Task: estimate the DFT-PBEsol result for Li3Nb2VCo3Al3 [Cc].
Answer: incompressibility 137 GPa

Q: What does MS-PBEl give for a (010) surface slab of K2N2Cl (about 8 Å thick (on the ordered crystal's own axes))?
A: The density of states within about 0.2 eV of the Fermi energy is 0.635 states/eV per atom.

Q: What does AM05 give for a (100) surface slab of Ca2AgIn (about 10 Å thick ({110} on the underlying cubic axes), with Sr for the outermost Ca)?
A: The work function is 1.95 eV.

Task: estimate the DFT-PBEsol result for the monoclinic Ti2TaNb8(100) surface [#12] (11.6 Å film).
Answer: theoretical bandgap 0.00 eV